Simulation summary

Task: estimate the r2SCAN+rVV10 result for the (10-14) surface of KZrS2 (No. 166).
Answer: surface energy 0.5 J/m2

Q: What does DFT (r2SCAN) give for Hf4In2CN (No. 164)?
A: The calculated band-gap energy is 0.0 eV.

Task: estimate the r2SCAN+rVV10 result for Tl2Se5 (No. 12).
Answer: crystallographic density Dx 6.89 g/cm^3, energy above the convex hull of competing phases 16 meV/atom and atomisation energy per atom 2.78 eV atom⁻¹

Q: What does DFT (r2SCAN) give for Sm2Cu2Tl (No. 127)?
A: The shear modulus is 27 GPa and the modulus of elasticity in tension is 72 GPa.